We ran transition-state theory on rev-vdW-DF2//r2SCAN+rVV10 on the etch step (*N)2SiF2 + HF(g) + HF(g) → (*N)SiF3 + *NH + HF(g) (HF breaking the Si-N back bond, with a second HF as the proton's relay; once the site has reacted with 1 HF; the site also has a dative bond to *NH2) on NH₂/NH-terminated β-Si₃N₄(0001) (6.0 and 6.0 nm⁻², respectively) (cell area 1.50 nm²) (remark: r2SCAN+rVV10 missed its lab check on barriers; a barrierless path may exist; a higher saddle may lie on the way; a lower path may exist; the saddle covers only a later part of the step) and found that its lg(k/s⁻¹) at 25 °C, reactant already adsorbed is -8.9, its lg(k/s⁻¹) at 250 °C, reactant already adsorbed is 0.3 and its lg(k/s⁻¹) at 600 °C, reactant already adsorbed is 5.3.

When the reaction SiHCl2* → SiHCl* + Cl* (decomposition of an adsorbed fragment; the group's Cl moves to a surface Si atom that is three or more bonds from its site, and its Si atom bonds to a surface Si atom that is two bonds from its site) at the two atoms of one dimer (Si-SiHCl2 and Si-H) on otherwise clean Si0.5Ge0.5(001)-2×1, strained to the lattice of Si (−2.0%) (2.36 nm² cell) is calculated with transition-state theory on HSE06-D3(BJ)//r2SCAN+rVV10 (remark: r2SCAN+rVV10 missed its lab check on barriers; a state with two lone dangling bonds may have a lower, spin-polarized form; one random arrangement of the alloy), the log10 of the rate constant in s⁻¹ at 400 °C is 7.6, the log10 of the rate constant in s⁻¹ at 600 °C is 8.7, the log10 of the rate constant in s⁻¹ at 800 °C is 9.4 and the log10 of the rate constant in s⁻¹ at 1000 °C is 9.8.

When the reaction AlCl3(g) → AlCl2* + Cl* (dissociative adsorption) at two bonded surface atoms (bare Ge and bare Ge) on H-terminated Ge(110) except at the reaction site (surface supercell of 1.36 nm²) is calculated with transition-state theory on r2SCAN+rVV10 (remark: this method missed its lab check on barriers), the common logarithm of the rate constant in s⁻¹ for the adsorbed reactant to cross the barrier at 300 °C is 10.6, the common logarithm of the rate constant in s⁻¹ for the adsorbed reactant to cross the barrier at 400 °C is 10.9 and the common logarithm of the rate constant in s⁻¹ for the adsorbed reactant to cross the barrier at 500 °C is 11.1.

When the reaction Ga-O-H* + SiH3(NiPr2) → Ga-O-SiH3* + HNiPr2 (next cycle's ligand exchange; following O-H* + GaMe3 → O-GaMe2* + CH4 and then O-GaMe2* + H2O → O-GaMe(OH)* + CH4 and then O-GaMe(OH)* + H2O → O-Ga(OH)2* + CH4; the grafted Ga is bonded to one O and one OH of the surface) on OH-terminated α-cristobalite SiO₂(101) with 4.9 OH nm⁻² as single silanols (simulation cell of area 1.63 nm²) is calculated with transition-state theory on r2SCAN+rVV10 (remark: this method missed its lab check on barriers; a barrierless path may exist; the reference surface relaxed to a lower form; the starting fragment isn't quite the equation's), the log10 k (s⁻¹) from an intermediate, T = 100 °C is 1.9, the log10 k (s⁻¹) from an intermediate, T = 200 °C is 4.0, the log10 k (s⁻¹) from an intermediate, T = 300 °C is 5.4 and the log10 k (s⁻¹) from an intermediate, T = 400 °C is 6.3.